A neutral Zn atom on In's site in clean β2(2×4)-reconstructed InAs(001) (2.96 nm² cell) was studied in r²SCAN+rVV10 (remark: a carrier lies partly on the slab's underside), where its mean length of the Zn atom's bonds to the host (in the second atomic layer (a fourfold site)) equals 2.52 Å, its mean length of the Zn atom's bonds to the host (in the second atomic layer (a threefold site)) equals 2.42 Å, its ⟨d(Zn–host)⟩, layer 4 equals 2.47 Å and its mean distance from zinc in the sixth atomic layer to its bonded host neighbours equals 2.46 Å.